First-principles data

Calculations on a Xe atom (bonded to Cu of the surface) of reacted XeF2 (split into Xe (on Cu) and 2 × F (on Cu)) on bare Cu(100) (coverage 0.99 per nm²) with r2SCAN on r2SCAN+rVV10 geometries (remark: other products may be lower) yield a ground-state QTAIM charge of Xe of 0.04 e, a q_Bader(Xe) with the core hole (hole charge included) of 0.84 e and a core-hole-induced increase in the adsorbate's Bader electron count (overestimates CT) of 0.26.

With r2SCAN on r2SCAN+rVV10 geometries, we obtain for a Xe atom (bonded to 2 F) of intact adsorbed XeF2 on fluorinated (-111) surface of monoclinic HfO2 with 18.3 F atoms per nm² (adsorbate coverage of 0.76 per nm²) (remark: the surface is metastable, as it has a lower form; a bond of the surface opens; less sure, as electrons probably drifted into a level that the hole pulls down) a q_Bader(Xe) with the core hole (hole charge included) of 1.62 e and a core-hole-induced increase in the adsorbate's Bader electron count (overestimates CT) of 0.34.